Simulation summary

formula & space group & case & theory & remark & result \\
\hline
Zn$_{2}$SeCl$_{2}$ & No. 164 & - & SevenNet-0+D3(BJ) (machine-learned potential) & without LO-TO splitting & highest zone-center phonon frequency 243 cm⁻¹ \\
CsK$_{2}$H$_{6}$N$_{3}$ & No. 8 & - & r2SCAN meta-GGA & - & highest zone-centre vibration of the computed cell 3456 cm⁻¹ \\
V$_{2}$AlC MAX phase & No. 194 & +1.5% uniaxial deformation along [1$\bar{1}$00] & PET-MAD-S 1.6 (machine-learned potential) & - & volume 11.9 Å³ per atom \\
PbHg2ZnSe4 & Pm & - & r2SCAN meta-GGA & - & lowest optical phonon at the zone centre (negative if imaginary) 11.85 cm⁻¹ \\
LiScPtSi & No. 216 & - & LDA (VWN) & doubtful & mean electron effective mass 0.86 electron masses \\
NiNb & P21/m & - & DFT (PBEsol) & - & density 9.098 g/cm³; mean distance to the nearest neighbour 2.561 Å; lattice constant a 2.694 Å; lattice constant b 4.333 Å; lattice constant c 4.756 Å; β of the conventional cell 94.47 ° \\
Zn2Rh4HfMg & P4/mmm, no. 123 & - & DFT (PBEsol) & - & formation energy -0.64 eV per atom \\
HgBe$_{2}$S$_{2}$Se & No. 160 & - & HSE06 hybrid DFT & - & calculated band gap 1.23 eV \\
Ag$_{2}$CdSiTe$_{4}$ & No. 121 & - & PET-OMAD-S+D3(BJ) (machine-learned potential) & - & elastic constant C44 18.39 GPa; Poisson's ratio (Hill average) 0.383; longitudinal speed of sound in a polycrystal 3.424 km/s; transverse speed of sound in a polycrystal 1.492 km/s; elastic Debye temperature 162.3 K \\
MgCdSSe & No. 156 & P = 1.5 GPa & PET-OMAD-S (machine-learned potential) & - & mean lattice thermal conductivity at 300 K 6.533 W/(m K); lattice thermal conductivity across the c axis at 300 K 6.843 W/(m K); lattice thermal conductivity along the c axis at 300 K 5.914 W/(m K); mean lattice thermal conductivity at 300 K with a single isotope of each element 6.695 W/(m K) \\
Si$_{2}$GeSn & No. 8 & - & r2SCAN meta-GGA & - & lattice constant a 14.73 Å; lattice constant b 4.081 Å; lattice constant c 6.700 Å; density 4.108 g/cm³; mean distance to the nearest neighbour 2.445 Å; β of the conventional cell 96.30 ° \\
InAlSe$_{3}$ & No. 9 & - & r2SCAN meta-GGA & - & formation energy -0.85 eV per atom \\